Computed values

Formula, System, Method, Remark, "As 3d5/2 core ionization energy (relative to the vacuum level of the surface with no adsorbate, calibrated using one experimental peak) [eV]"
"bare, unpassivated (110) In0.5Ga0.5As", "surface As atom (bonded to H, 2 Ga and In; 0.6 Å below the adsorbate-free surface's top heavy atom) beside reacted HCl (split into Cl (on In) and H (on As)), coverage 0.69 per nm²", HSE06 ΔSCF on r2SCAN+rVV10 geometries, "its lab check passed, but had no case like this; the alloy is an ordered stand-in; its calibration, in a metal, may not carry over; other products may be lower", 46.27
"bare, unpassivated (110) GaAs", "surface As atom (bonded to 3 Ga, and to Ti of the adsorbate; 0.2 Å below the adsorbate-free surface's top heavy atom) beside intact adsorbed Ti(NMe2)4, coverage 0.74 per nm²", PBEsol ΔSCF on r2SCAN+rVV10 geometries, "its lab check passed, but had no case like this; its calibration, in a metal, may not carry over", 45.32